DFT results

barium rhodium bismuth antimonide (BaRhBiSb) (Cmcm) by r²SCAN+rVV10 => interband ε2 (0.5 eV) 57, interband ε2 (0.75 eV) 40, interband ε2 (1 eV) 24, interband ε2 (1.25 eV) 19, interband ε2 (1.5 eV) 17, interband ε2 (2 eV) 14
calcium iridium arsenide (CaIrAs) (I4₁md) by r2SCAN => interband ε2 (3 eV) 7.6, interband ε2 (5 eV) 5.0
ordered MgTa₀.₅Nb₁.₅N₃ (C2/m) by r2SCAN => interband ε2 (0.5 eV) 52, interband ε2 (0.75 eV) 50, interband ε2 (1 eV) 43, interband ε2 (1.25 eV) 34, interband ε2 (1.5 eV) 23, interband ε2 (2 eV) 17
Ca-Pt-Au-Ga compound Ca₂Pt₄AuGa₃ (P4̄m2) by r2SCAN => interband ε2 (3 eV) 9.5, interband ε2 (5 eV) 5.6
BaAg2GaS4 (I222) by r2SCAN => interband ε2 (3 eV) 1.0, interband ε2 (5 eV) 7.3
ordered Hf₀.₅Zr₁.₅Pt (P4mm) by r2SCAN => interband ε2 (3 eV) 15, interband ε2 (5 eV) 15
gold gallium antimonide (Au₄GaSb) (P1̄) by r2SCAN => interband ε2 (0.5 eV) 90, interband ε2 (0.75 eV) 68, interband ε2 (1 eV) 57, interband ε2 (1.25 eV) 44, interband ε2 (1.5 eV) 33, interband ε2 (2 eV) 21
Sc2Zn5In (Cmcm) by r2SCAN => interband ε2 (3 eV) 14, interband ε2 (5 eV) 9.1
ScZr2NiCu2Al3 (Amm2) by r2SCAN => interband ε2 (3 eV) 13, interband ε2 (5 eV) 8.9
Ba₂Zn₃Sb₂O₂ (I4/mmm) by r2SCAN => interband ε2 (0.5 eV) 1.5, interband ε2 (0.75 eV) 1.1, interband ε2 (1 eV) 0.85, interband ε2 (1.25 eV) 1.2, interband ε2 (1.5 eV) 1.5, interband ε2 (2 eV) 2.4
lanthanum lutetium nickel silicide (LaLuNi₂Si₄) (Amm2) by r2SCAN => interband ε2 (3 eV) 13, interband ε2 (5 eV) 10
zirconium sulfide (Zr₉S₂) (I4₁/amd) by r2SCAN => interband ε2 (0.5 eV) 84, interband ε2 (0.75 eV) 63, interband ε2 (1 eV) 42, interband ε2 (1.25 eV) 33, interband ε2 (1.5 eV) 32, interband ε2 (2 eV) 23